r²SCAN+rVV10 gives Sr-site-substituted SrTiO₃ in the perovskite structure (4 Ca per 8 f.u.) (one quasi-random cell, (001) film at +1% biaxial strain, space group Pm) (remark: not checked against measurements; for one orientation of the dopants) an average in-plane stress (tensile positive) of 1.7 GPa.